Compound & Symmetry & System & Functional & Result & measured \\
\hline
HfTa$_{5}$C$_{5}$ & C2/m & - & r²SCAN & bulk modulus B 290 GPa & - \\
Al5As3S3 & Pmm2 & - & HSE06+D3 & formation energy per atom -0.8 eV per atom & - \\
Mg$_{3}$MoN$_{4}$ & Pmn2$_{1}$ & - & r²SCAN (on a learned potential's structures, which DFT didn't relax again where its forces were small, with any size correction from that potential's own relaxations) & interstitial Cu migration barrier along the lowest-energy path 0.569 eV & - \\
wakefieldite (YVO$_{4}$) & - & (100) facet & r²SCAN & ionisation energy 7.6 eV & - \\
Ag2In2Se3S & C2 & As on Se's site & the study of a defect (r²SCAN+rVV10, against HSE06's band edges) & E$_{form}$ (mid-gap Fermi level, growth conditions favoring the defect) 1.17 eV & - \\
pseudobrookite-type Sc$_{2}$TiO$_{5}$ & - & - & r²SCAN+U & formation energy per atom -3.7 eV per atom & - \\
TlGa15N16 & Im-3m & - & r²SCANh & calculated E$_{gap}$ with SO coupling 1.43 eV; theoretical density 7.96 g/cm^3; energy relative to competing phases 572 meV per atom & - \\
Ca$_{6}$GaN$_{5}$ & P6$_{3}$/mcm & - & r²SCAN+rVV10 & rigidity modulus 36 GPa; Young's modulus E 93 GPa & - \\
BaUO$_{4}$ & Pbcm & - & r²SCAN & elongation of the Wulff shape 1.05; flatness of the Wulff construction 1.08; Wulff area fraction of the main facet family 53 %; average surface energy γ$_{avg}$ of the Wulff particle 0.80 J/m2; 5 nm particle formation energy -3.333 eV per atom; sphericity Ψ of the equilibrium particle shape 0.88 & - \\
K$_{16}$YBi$_{7}$Cl$_{40}$ & Cm & - & HSEsol & calculated electronic band gap 4.5 eV & - \\
Cu2In2SeS3 & C2 & (20-1) surface & r²SCAN & surface energy σ 0.5 J/m2 & - \\
Ba$_{4}$Ta$_{2}$O$_{9}$ & P321 & - & a search for surface states (r²SCAN) & calculated band gap narrowing due to occupied surface states 0.22 eV & - \\
Zr$_{4}$N & Cmce & - & PBEsol & total magnetic moment per atom 0.0 μ_B/atom & - \\
Ti$_{5}$P$_{3}$ & Pnma & - & r²SCAN, with the LDA for the positron & positron bulk lifetime τ$_{b}$ 130 ps & - \\
LaPd$_{2}$Sb$_{2}$ & P4/nmm & - & r²SCAN+rVV10 & total magnetic moment per atom 0.0 μ_B/atom & - \\
sinoite (Si$_{2}$ON$_{2}$) & - & - & r²SCAN & rigidity modulus 102 GPa; Young's modulus E 244 GPa & shear modulus 100 GPa (ceramic, extrapolated to zero porosity, MgO additive, ultrasonic phase comparison), Young's modulus 220 GPa (ceramic, hot-pressed) \\
ThNi$_{2}$In & Pmma & - & r²SCAN & calculated electronic band gap 0.0 eV & - \\
Ba$_{3}$Ge$_{2}$O$_{7}$ & I4/mmm & - & HSE06 & calculated smallest direct band-gap energy E$_{g}$,dir 3.00 eV & - \\
ordered Ga$_{0.25}$Al$_{0.75}$N & Pm & N-site C & the study of a defect (r²SCAN, along one configuration coordinate) & Huang-Rhys factor of the defect 9.3; acceptor emission bandwidth at RT 0.591 eV & - \\
W$_{2}$B$_{3}$ & Imm2 & - & r²SCAN & rigidity modulus 242 GPa; Young's modulus E 587 GPa & - \\
Pt$_{17}$WO$_{36}$ & P$\bar{3}$m1 & - & HSE06 & calculated electronic band gap 0.8 eV & - \\
Cu$_{2}$SnSe$_{2}$S & Cmc2$_{1}$ & (100) facet & r²SCAN+rVV10 & surface energy σ 0.3 J/m2 & - \\
YSbSe$_{3}$ & Pnma & - & r²SCAN & r2SCAN electronic dielectric constant 8.82 & - \\
Sc$_{9}$In$_{3}$O$_{2}$ & P$\bar{3}$m1 & - & r²SCAN & theoretical density 4.84 g/cm^3; energy relative to competing phases 9 meV per atom; cohesive energy per atom 4.76 eV per atom; total DOS at the Fermi energy 0.57 per eV per atom & - \\